Simulation summary

Within r²SCAN, InGa3N4 (space group P-43m) (+2% uniaxial strain along [110], other dimensions held) is found to have a strain energy of 4.784 meV/atom and a stress along the uniaxial loading direction (positive for tension) of 6.320 GPa. Within r²SCAN, Hg3SSe2 (space group Imm2) (on the lattice of Cd3SSe2) is found to have a computed energy band gap of 0.00 eV. Within PBEsol, rhombohedral Mg2Pb2SnS5 (space group R3m, rhombohedral) is found to have an a-axis lattice constant of 3.939 Å, a c of 49.23 Å, a theoretical density of 5.588 g/cm³ and a mean nearest-neighbour distance of 2.749 Å. tetragonal Ti2MoNi (space group P4/mmm, tetragonal) was studied in EAM (force field), where its mean atomic volume equals 15.5 Å3/atom.